Simulation summary

Crystal & Functional & Remark & Activation barrier from the separately adsorbed reactants [eV] \\
\hline
conversion of adsorbed CH2CHCHCH and adsorbed oxygen into adsorbed CH2CHCHC and adsorbed OH on Ru(10-11) & r2SCAN+rVV10//rev-vdW-DF2 & the same calculation in rev-vdW-DF2 missed its lab check & 1.24 \\
the reaction CH2C(O)CHC(CH2)O* + O* → CH2C(O)CHC(CH)O* + OH* on Rh(111) & rev-vdW-DF2 & this method missed its lab check & 1.69 \\
conversion of surface-bound cyclo[C(CH2CH3)(O)CHCHCHCH] to cyclo[C(CH2CH3)(O)CHCCHCH] by O adatoms, with OH* as co-product, on Ir(211) & r2SCAN+rVV10//rev-vdW-DF2 & the same calculation in rev-vdW-DF2 missed its lab check & 2.20 \\
reaction Mo(N(CH3)2)* + H* → Mo* + HN(CH3)2* on Mo(111) & optB88-vdW//rev-vdW-DF2 & the same calculation in rev-vdW-DF2 missed its lab check; a lower minimum lies just before the saddle & 1.64 \\
the reaction Ti(N(CH3)2)2* + H* → Ti(N(CH3)2)* + HN(CH3)2* on Si/Ti-terminated C54-TiSi2(131) (axes a < b < c) & rev-vdW-DF2 & this method missed its lab check; the saddle has no imaginary mode on a rigid slab; the surface itself rearranges; the saddle is only one stage's, and another may be higher; DFT didn't follow the whole path & 1.38 \\
the reaction WF* + H* → W* + HF* on W(110) & optB88-vdW//rev-vdW-DF2 & the same calculation in rev-vdW-DF2 missed its lab check; probably too high; only an estimate, as no saddle converged & 2.38 \\
conversion of adsorbed CH2CH and adsorbed oxygen into adsorbed C2H2 and adsorbed OH on Cu(111) & RPBE//rev-vdW-DF2 & - & 0.91 \\